Simulation summary

- N2SeZr2 in No. 164: HSE06 hybrid DFT computed energy gap 1.14 eV
- elpasolite Cs2F6LuNa: r²SCAN0 computed energy gap 10.33 eV